Simulation summary

compound & system & method & remark & result \\
\hline
InGaZnO$_{4}$ (amorphous, quench rate = 270 K/ps) & O atom (bonded to 2 Ga and 1 Zn; 3.63 Å from the defect) at interstitial H (charge -1; as a hydroxyl; nearest metals Ga at 2.2 Å, Ga at 2.3 Å, Ga at 2.6 Å, Zn at 2.7 Å and Ga at 2.8 Å) & LAK on r2SCAN geometries & such values missed their lab check; a learned potential made the glass; metals trap two of the electrons, and in HSE06 such forms are almost never as stable as charge +1; includes a lasting rearrangement of the glass & quadrupole coupling C_Q of ¹⁷O 3.61 MHz \\
amorphous In-Ga-Zn oxide (In:Ga:Zn = 4:1:1) & O atom (bonded to 4 In; 3.92 Å from the defect) at an O vacancy holding one H (charge -1; as H on metal; the missing O was bonded to 4 In; nearest metals Ga at 1.7 Å, In at 1.7 Å, In at 1.8 Å, In at 3.2 Å and Zn at 3.6 Å) & r2SCAN & such values missed their lab check; a learned potential made the glass; it may ionize in a larger cell; metals trap two of the electrons, and in HSE06 such forms are almost never as stable as charge +1 & quadrupole coupling C_Q of ¹⁷O -2.48 MHz; field-gradient asymmetry η 0.50 \\
amorphous In-Zn oxide (In:Zn = 1:3) & O atom (bonded to 1 In and 3 Zn at 1.92 to 2.18 Å), defect-free, quenched sample 1 & LAK on r2SCAN geometries & such values missed their lab check; a learned potential made the glass & quadrupole coupling C_Q of ¹⁷O 3.30 MHz \\
non-crystalline In–Ga–Zn oxide with [In]:[Ga]:[Zn] = 10:1:1 & O atom (bonded to 4 In; 2.69 Å from the defect) at interstitial H (charge -1; as H on metal; nearest metals In at 1.8 Å, In at 2.7 Å, In at 2.7 Å, In at 3.1 Å and In at 3.1 Å) & r2SCAN & such values missed their lab check; a learned potential made the glass; usually not the lowest form at this charge & quadrupole coupling C_Q of ¹⁷O 2.02 MHz; field-gradient asymmetry η 0.86 \\
non-crystalline In–Ga–Zn oxide with [In]:[Ga]:[Zn] = 3:1:2 & O atom (bonded to 2 In and 1 Zn at 1.90 to 2.08 Å), quenched, defect-free, sample ID 7 & r2SCAN & such values missed their lab check; a learned potential made the glass & quadrupole coupling C_Q of ¹⁷O 4.39 MHz; field-gradient asymmetry η 0.61 \\
amorphous Ga2O3 & O atom (bonded to 3 Ga; 3.28 Å from the defect) at interstitial H (charge +1; as a hydroxyl; nearest metals Ga at 2.5 Å, Ga at 2.7 Å, Ga at 2.8 Å, Ga at 2.8 Å and Ga at 2.8 Å) & r2SCAN & such values missed their lab check; a learned potential made the glass & quadrupole coupling C_Q of ¹⁷O 5.39 MHz; field-gradient asymmetry η 0.35 \\
non-crystalline In–Ga–Zn oxide with [In]:[Ga]:[Zn] = 2:1:1 & O atom (bonded to 3 In; 2.93 Å from the defect) at an O vacancy holding one H (charge -1; as H on metal; the missing O was bonded to 3 In and 1 Zn; nearest metals In at 2.0 Å, In at 2.1 Å, Zn at 2.3 Å, In at 2.5 Å and Zn at 3.3 Å) & HSE06 on r2SCAN geometries & such values missed their lab check; a learned potential made the glass; it may ionize in a larger cell; metals trap two of the electrons, and in HSE06 such forms are almost never as stable as charge +1; includes a lasting rearrangement of the glass & quadrupole coupling C_Q of ¹⁷O 4.89 MHz \\
non-crystalline In–Ga–Zn oxide with [In]:[Ga]:[Zn] = 1:2:1 & O atom (bonded to 1 In, 1 Ga and 2 Zn at 1.96 to 2.17 Å), quenched, defect-free, sample ID 2 & HSE06 on r2SCAN geometries & such values missed their lab check; a learned potential made the glass & quadrupole coupling C_Q of ¹⁷O 3.86 MHz \\
non-crystalline In–Ga–Zn oxide with [In]:[Ga]:[Zn] = 3:1:1 & O atom (bonded to 1 In, 1 Ga and 2 Zn at 1.91 to 2.47 Å), quenched, defect-free, sample ID 1 & r2SCAN with semicore states & such values missed their lab check; a learned potential made the glass & quadrupole coupling C_Q of ¹⁷O -3.46 MHz \\
non-crystalline In–Ga–Zn oxide with [In]:[Ga]:[Zn] = 1:1:4 & O atom (bonded to 2 In and 2 Zn; 2.73 Å from the defect) at interstitial H (charge -1; as H on metal; nearest metals Zn at 1.6 Å, Zn at 2.0 Å, Zn at 2.5 Å, Zn at 2.7 Å and Zn at 3.1 Å) & LAK on r2SCAN geometries & such values missed their lab check; a learned potential made the glass; usually not the lowest form at this charge & quadrupole coupling C_Q of ¹⁷O -2.03 MHz \\
amorphous In-Ga mixed oxide with a molar In-to-Ga ratio of 1:1 & O atom (bonded to 2 In; 3.77 Å from the defect) at an O vacancy holding one H (charge -1; as H on metal; the missing O was bonded to 3 In; nearest metals In at 1.6 Å, In at 2.1 Å, Ga at 3.1 Å, In at 3.5 Å and In at 3.6 Å) & LAK on r2SCAN geometries & such values missed their lab check; a learned potential made the glass; it may ionize in a larger cell; metals trap two of the electrons, and in HSE06 such forms are almost never as stable as charge +1 & quadrupole coupling C_Q of ¹⁷O 5.10 MHz \\
amorphous Ga-Zn oxide (Ga:Zn = 1:1) & O atom (bonded to 1 Ga and 2 Zn; to 2 Ga and 1 Zn without the defect; 3.40 Å from the defect) at an O vacancy (charge +2; the missing O was bonded to 1 Ga and 3 Zn; nearest metals Ga at 2.1 Å, Zn at 2.2 Å, Zn at 2.2 Å, Zn at 2.2 Å and Ga at 3.0 Å) & r2SCAN & such values missed their lab check; a learned potential made the glass; includes a lasting rearrangement of the glass & quadrupole coupling C_Q of ¹⁷O 4.58 MHz; field-gradient asymmetry η 0.72 \\
non-crystalline In–Ga–Zn oxide with [In]:[Ga]:[Zn] = 5:1:6 & O atom (bonded to 1 In and 2 Zn; 2.80 Å from the defect) at an O vacancy holding one H (charge +1; as H on metal; the missing O was bonded to 2 In and 2 Zn; nearest metals Zn at 1.9 Å, In at 2.0 Å, In at 2.2 Å, Zn at 2.4 Å and Zn at 3.0 Å) & LAK on r2SCAN geometries & such values missed their lab check; a learned potential made the glass & quadrupole coupling C_Q of ¹⁷O 3.44 MHz \\
amorphous In-Zn mixed oxide with a molar In-to-Zn ratio of 1:5 & O atom (bonded to 4 Zn; 3.40 Å from the defect) at interstitial H (charge -1; as a hydroxyl; nearest metals Zn at 2.4 Å, Zn at 2.5 Å, Zn at 2.5 Å, Zn at 2.6 Å and Zn at 2.7 Å) & r2SCAN & such values missed their lab check; a learned potential made the glass; metals trap two of the electrons, and in HSE06 such forms are almost never as stable as charge +1; includes a lasting rearrangement of the glass & quadrupole coupling C_Q of ¹⁷O -2.08 MHz; field-gradient asymmetry η 0.88 \\
amorphous In-Ga mixed oxide with a molar In-to-Ga ratio of 3:1 & O atom (bonded to 4 In at 2.16 to 2.34 Å), quenched, defect-free, sample ID 4 & HSE06 on r2SCAN geometries & such values missed their lab check; a learned potential made the glass; the sign means little, as η is near 1 & quadrupole coupling C_Q of ¹⁷O 1.68 MHz \\